Computed values

* N1 V1 in P-6m2, hexagonal, Fe(V): RPBE on r2SCAN geometries (remark: not checked against measurements) solution energy (against bulk Fe and bulk V) 2.66 eV
* B2 Nb1 in P6/mmm, hexagonal, vanadium dopant on a Nb site: RPBE on r2SCAN geometries (remark: not checked against measurements) solution energy (against bulk V and bulk Nb) 0.21 eV
* Si2 Ta1 in P6_222, hexagonal, Y(Ta): optB86b-vdW on r2SCAN geometries (remark: not checked against measurements) solution energy (against bulk Y and bulk Ta) 1.18 eV
* N3 Nb4 in I4/mmm, tetragonal, hydrogen trapped by the nitrogen vacancy, lowest-energy N site, H coordinated by 6 Nb, vacancy formation energy included, H referenced to H2 gas and N to the pure element: PBEsol on rescaled r2SCAN geometries (remark: not checked against measurements; a site further from the vacancy may bind it more) solution energy (without zero-point energy) 1.93 eV, solution energy (with zero-point energy from r2SCAN) 1.98 eV